Task: estimate the r2SCAN result for cubic AuBaSi [P2_13].
Answer: density 7.57 g/cm³, energy above competing phases 13 meV/atom, cohesive energy 4.07 eV/atom and states at Fermi level 0.34 per eV per atom

Task: estimate the PBE result for tetragonal AcCsOs4P4 [P4/mmm].
Answer: density 9.69 g/cm³, energy above competing phases -9 meV/atom, cohesive energy 5.77 eV/atom and states at Fermi level 0.40 per eV per atom

Q: What does r2SCAN give for hexagonal F6KSrY [P-6]?
A: The density is 4.37 g/cm³, the energy above competing phases is 1 meV/atom and the cohesive energy is 5.43 eV/atom.

Q: What does PBE give for L12 NbRh3?
A: The density is 11.32 g/cm³, the energy above competing phases is 7 meV/atom, the cohesive energy is 6.58 eV/atom and the states at Fermi level is 0.56 per eV per atom.

Q: What does r2SCAN+rVV10 give for LuIrPo [F-43m]?
A: The density is 13.59 g/cm³, the cohesive energy is 5.63 eV/atom and the states at Fermi level is 0.084 per eV per atom.

Task: estimate the r2SCAN result for cubic PPtRa [P2_13].
Answer: density 10.11 g/cm³, energy above competing phases 22 meV/atom, cohesive energy 4.62 eV/atom and states at Fermi level 0.31 per eV per atom

Q: What does r2SCAN give for Na3O(N3) [I4/mcm]?
A: The density is 2.14 g/cm³, the energy above competing phases is 40 meV/atom and the cohesive energy is 3.53 eV/atom.

Q: What does r2SCAN give for orthorhombic Cl4MgNa2 [Pbam]?
A: The density is 2.27 g/cm³, the energy above competing phases is 8 meV/atom and the cohesive energy is 3.42 eV/atom.